| compound | space group | functional | magnetic moment per atom [μB per atom] |
|---|---|---|---|
| Y2Co3Al9 | Cmcm, orthorhombic | r²SCAN | 0.00 |